Crystal	Symmetry	Theory	Minimum distance between any two atoms [Å]
VTiMnS4	Cm	GGA-PBEsol	2.252